r²SCAN run on ScHf2CN2 (P4/nmm) finished: ρ = 10.35 g/cm³, signed distance to the hull of all other phases (positive above) = 13 meV/atom, cohesion energy = 7.44 eV/atom, electronic density of states at the Fermi level N(EF) = 0.18 per eV per atom
r²SCAN run on spinel CdIn2Se4 (Fd-3m) finished: electronic contribution to the dielectric constant from r2SCAN = 8.00
HSE run on Lu2UO6 (P-3m1) finished: computed smallest direct gap = 3.34 eV
HSE run on In2Te5 (I4/m) finished: computed bandgap energy = 1.5 eV
HSE run on LiCuSi2B12 (P-1) finished: computed smallest direct gap = 2.48 eV
r²SCAN+rVV10 run on KPtGa2 (P-3m1) finished: shear modulus G = 7 GPa, Young's modulus (Y) = 19 GPa
HSE run on ordered Mg1.5Zn7.5GeF20 (Pm) finished: atomic volume = 12 Å³/atom
r²SCAN run on Pt3Ag2Au4 (Cm), (31-2) surface finished: surface energy per unit area = 1.2 J/m²
r²SCAN run on MAX-phase Nb2GaC(20-21) finished: surface energy per unit area = 2.2 J/m²
r²SCAN run on YCu4Au(311) (F-43m) finished: surface energy per unit area = 1.5 J/m²
r²SCAN+U run on rhombohedral perovskite HgTiO3 (R-3c) finished: formation enthalpy = -2.1 eV/atom
r²SCAN run on Ti4N5H (I4) finished: ρ = 4.69 g/cm³, signed distance to the hull of all other phases (positive above) = 27 meV/atom, cohesion energy = 6.11 eV/atom, electronic density of states at the Fermi level N(EF) = 0.19 per eV per atom